Computed values

OH-terminated amorphous SiO$_2$ (4.1 OH nm⁻²), reaction O-H* + GaMe3 → O-GaMe2* + CH4 (GaMe3 = trimethylgallium), 10 Pa gas pressure, 1.45 nm² cell by transition-state theory on rev-vdW-DF2//r2SCAN+rVV10 (remark: this method missed its lab check on sticking probabilities; one patch of a glass that a learned potential made; the slab has a lower form) => activation energy of the reaction from the adsorbed state, from the local Arrhenius slope at 250 °C 0.13 eV, log10[k(250 °C)/s⁻¹] for the adsorbed precursor state reacting 11.5, lg(k$_{rev}$/s⁻¹), T = 250 °C -1.4, log10 of the reaction probability per impingement at T = 250 °C -2.1